DFT results

crystal; space group; functional; theoretical density [g/cm³]; ΔE vs. competing phases [meV/atom]; cohesive energy [eV/atom]; total DOS at the Fermi energy [per eV per atom]; measured
AgInSe2; R-3m; DFT-r2SCAN; 7.00; 66; 3.05; 0.15; "AgInSe2 (I-42d): cohesive energy 3.122 eV per atom (mass spectrometry); AgInSe2 (chalcopyrite, I-42d): density 5.81 g/cm³ (X-ray)"
HfMoN; P4/nmm; DFT-r2SCAN; 12.15; 35; 6.87; 0.35; -